DFT results

- tetragonal tantalum arsenide (110) surface in #109, 7.3 Å film: r²SCAN WF 4.21 eV
- ScVSi₄, (110)-oriented film, about 8 Å thick (on the ordered crystal's own axes): LDA WF 4.10 eV
- In₄Se₃S, Cd atom occupying an In lattice site (Cd_In) (site 4 of 4) in a sheet, 25% Cd: PBEsol (remark: doubtful) WF 5.81 eV
- vulcanite CuTe in Pmmn, sheet, 4 layers: r2SCAN+D3(BJ) WF 4.66 eV
- FeSi-type cobalt monosilicide (001) surface, 8.9 Å film: LDA WF 4.75 eV; vs experiment: CoSi (P213): work function 4.87 eV (polycrystal)
- InBi in P4/nmm, (001) surface, 19.6 Å film: revPBE WF 4.24 eV
- fcc Ca in Fm-3m, (110) surface, 5.9 Å film: PBE+D3(BJ) WF 2.81 eV; vs experiment: Ca (Fm-3m): work function 2.87 eV (photoelectric)
- rhombohedral Ti₂CN (101̄0) surface in #166, 5.2 Å film: PBE WF 3.97 eV
- hafnium carbide, (001)-oriented film, about 12 Å thick, with V for the outermost Hf: PBEsol WF 4.53 eV
- rhombohedral NaMoSO (112̄0) surface in #160, 6.1 Å film: PBEsol WF 3.09 eV
- Th₂SiGe, (010)-oriented film, about 12 Å thick (on the ordered crystal's own axes): r²SCAN WF 3.34 eV
- monoclinic Ru₄Cu₃Al₃ (100) surface in #12, 14.5 Å film: PBEsol WF 4.08 eV
- Co2C in Pnnm, (100) surface, 10.8 Å film: r²SCAN (remark: doubtful) WF 4.38 eV
- NiSi, (001) film, about 11 Å thick, with Pt for the outermost Ni: PBE WF 4.60 eV
- Sn₂ZrPtS₄Se₄, neutral Sn antisite on the Se site (Sn_Se) (next to 2 Sn and 1 Zr) in a sheet, 36-atom cell: PBE (remark: doubtful) WF 4.98 eV
- tetragonal HfTiN₂ (110) surface in #123, 6.6 Å film: PBE WF 2.41 eV
- Ta2Co in I4/mcm, (101) surface, 9.7 Å film: revPBE WF 3.67 eV
- orthorhombic titanium monosilicide (100) surface in #65, 3.6 Å film: PBE WF 3.70 eV
- Cd2SSe in R-3m, (11-20) surface, 6.0 Å film: LDA WF 5.36 eV
- niobium disilicide, (0001)-oriented film, about 13 Å thick, with Mo for the outermost Nb: LDA WF 4.69 eV
- NiCdZnSn in P3m1, (11-20) surface, 6.3 Å film: PBEsol WF 4.45 eV
- tetragonal TaCo₂Al (110) surface in #123, 3.9 Å film: PBE WF 4.00 eV
- orthorhombic CaBi₂ (001) surface in #63, 9.1 Å film: r²SCAN WF 3.69 eV
- orthorhombic HfPdSi (001) surface in #62, 11.3 Å film: r²SCAN WF 3.85 eV